[PBEsol] Co5 Si3 U1 (P4/mmm, no. 123) (remark: doubtful): total magnetic moment per atom = 0.60 Bohr magnetons per atom